Computed values

compound, space group, case, theory, remark, result, measured
FeAl2Se3S, P1, -, r²SCAN, -, rms displacement along one axis at 298 K (Fe) 0.113 Å; rms displacement along one axis at 298 K (Al) 0.102 Å; rms displacement along one axis at 298 K (Se) 0.104 Å; rms displacement along one axis at 298 K (S) 0.105 Å, -
Ba2OSe, Pmn21, "Cl atom occupying an O lattice site (ClO), in the growth that favours it most", r²SCAN+rVV10 with HSE06 band edges, further charges may be stable, formation energy with Fermi level in mid gap -0.70 eV, -
FeIrAs4, P2/m, -, r²SCAN, -, field gradient Vzz (Ir) 32.4 ×10²¹ V/m²; field gradient's asymmetry (Ir) 0.58; quadrupole coupling size (Ir) 640 MHz; highest NQR line (Ir) 338 MHz, -
Ca8P2N3, C2/m, -, r²SCAN, -, nearest neighbours (Ca–N) 2.39 Å; nearest neighbours (Ca–P) 2.86 Å, -
Sr7Zr(BO3)6, R-3, -, r²SCAN, -, electron polaron mass 8.4 m_e, -
Pr2Co2Al, Immm, -, r²SCAN, -, Curie temperature without 4f moments 314 K, -
LiB3O5 (210) (Pna21) on top of SiO2 (101) (P41212), -, -, r²SCAN+rVV10, -, work of separation 1.76 J/m²; interface dipole 0.38 eV, -
Ti3Ni2Ir2, C2/m, -, r²SCAN, -, field gradient Vzz (Ir) 14.1 ×10²¹ V/m²; field gradient's asymmetry (Ir) 0.89, -
BaPd(PO4)2, C2/m, Ba-on-Pd antisite defect (BaPd), r²SCAN with HSE06 band edges, further charges may be stable, zero phonon line (electron capture at charge -1) 1.19 eV; relaxation energy (electron capture at charge -1) 0.62 eV; mean phonon energy (electron capture at charge -1) 96 meV; classical barrier to nonradiative capture (electron capture at charge -1) 0.13 eV, -
SrPdAuAl2, P4/nmm, 197Au Mössbauer spectrum, r²SCAN, -, quadrupole splitting (Au) 0.12 mm/s; field gradient Vzz (Au) 1.09 ×10²¹ V/m²; field gradient's asymmetry (Au) 0.00, -
Cu3N, Pm-3m, "O on N's site, in equilibrium with the phases into which the crystal would decompose", r²SCAN with HSE06 band edges, -, formation energy with Fermi level in mid gap 0.67 eV, -
chalcopyrite AgInSe2, I-42d, "Mn atom occupying an In lattice site (MnIn), in the growth that favours it most", r²SCAN+rVV10 with HSE06 band edges, further charges may be stable, formation energy with Fermi level in mid gap 0.57 eV, -
CoP2, P21/c, "N atom occupying a P lattice site (NP), site 4e at 0.16 0.13 0.82", HSE, -, transition level above valence band (+1/0) 0.24 eV; transition level below conduction band (+1/0) 0.53 eV, -
TaCo4B2, Cmmm, -, r²SCAN+SOC, -, "orbital moments (spins along b, Ta) -0.024 μB; orbital moments (spins along b, B) 0.006 μB; orbital moments (spins along a, Ta) -0.014 μB", -
NaBa4B3N6, Im-3m, at 300 K, r²SCAN, -, tunnelling percent of conductivity 11, -
La3BiO3, C2/m, -, r²SCAN+SOC, "The undoped crystal's own electrons and holes change the coefficient by 10 μV/K or more up to 10¹⁸ per cm³ at 600 K and up to 10¹⁹ at 900 K, and the second set's often at heavier doping and lower temperature too. Those values hang on the gap, and on giving electrons and holes the same relaxation time. r2SCAN usually makes a gap too narrow", "undoped conductivity over relaxation time (best conducting, 300 K) 2.1e-05 ×10¹⁸ per Ω m s; undoped conductivity over relaxation time (second, 300 K) 4.5e-06 ×10¹⁸ per Ω m s", -
KBS3, P21/c, -, r²SCAN shifted to the HSE06 gap, -, onset of direct absorption at 10 per μm 4.70 eV; efficiency of an ideal solar cell 0.5 μm thick by direct absorption 0.7 %, -
Sr6PtP2N, P21/c, -, r²SCAN+rVV10, -, nearest neighbours (Sr–N) 2.58 Å; nearest neighbours (Sr–Pt) 2.95 Å; nearest neighbours (Sr–P) 3.04 Å, -
MgZrO3, R3c, -, r²SCAN, -, rms displacement along one axis at 298 K (Mg) 0.073 Å; rms displacement along one axis at 298 K (Zr) 0.059 Å; rms displacement along one axis at 298 K (O) 0.073 Å, -
KAlP4O12, C2/m, at 300 K, r²SCAN, -, median lifetime (heat carriers along the worst direction) 1.7 ps, -
Heusler Rh2CuSn, Fm-3m, -, MS2, -, lattice constant a 6.128 Å, a = 6.146 Å (Heusler)
CdGe0.125Si0.875P2, I-42d, random alloy, HSE, -, calculated gap bowing 0.11 eV, -
RbLuO2, R-3m, "native Lu interstitial (Lu(i)), in the growth that favours it most", r²SCAN with HSE06 band edges, further charges may be stable, formation energy with Fermi level in mid gap 5.27 eV, -
Hf3Pt2AuZn3, P-62m, 197Au Mössbauer spectrum, r²SCAN, -, quadrupole splitting (Au) 2.25 mm/s; field gradient Vzz (Au) 21.2 ×10²¹ V/m²; field gradient's asymmetry (Au) 0.00, -
BaGeTeO6, P-6c2, "Al atom occupying a Ge lattice site (AlGe), in the growth that favours it most", r²SCAN with HSE06 band edges, further charges may be stable, formation energy with Fermi level in mid gap 0.48 eV, -
InN, -, native N interstitial (N(i)), r²SCAN with HSE06 band edges, further charges may be stable, transition level above valence band (+3/+2) 0.22 eV; transition level below conduction band (+3/+2) 0.45 eV; transition level below conduction band (+2/+1) 0.09 eV, -
HfGeO4, I41/a, "Sb atom occupying a Ge lattice site (SbGe), in the growth that favours it most", r²SCAN with HSE06 band edges, further charges may be stable, formation energy with Fermi level at valence band top (charge +1) -2.11 eV; formation energy with Fermi level at valence band top (charge 0) 2.15 eV; formation energy with Fermi level at valence band top (charge -1) 6.31 eV, -
Ba3Ir, P63/mcm, -, r²SCAN+rVV10, -, quadrupole coupling size (Ir) 43.1 MHz; highest NQR line (Ir) 21.6 MHz, -
GeSi2S6, C2/c, holes, HSE06+SOC, -, "highest power factor over relaxation time (with a coefficient of at least 100 microvolt per K, 300 K) 5.9 ×10¹⁰ W/(m K² s)", -
P4/mmm MnPt(001) on C2/m TiO(20-1), -, -, r²SCAN+rVV10, -, work of separation 3.62 J/m²; shortest distance across 2.38 Å; contact potential 2.43 eV, -
As2TeSe2, C2/m, "Se vacancy defect (VSe), site 4i at 0.14 0 0.97", r²SCAN+rVV10 with HSE06 band edges, further charges may be stable, transition level above valence band (+2/0) 0.45 eV; transition level below conduction band (+2/0) 0.55 eV, -
mixed-valence perovskite CsAuCl3, -, on the r2SCAN+rVV10 structure, an optimally tuned hybrid with spin-orbit coupling, -, calculated band gap 1.16 eV, -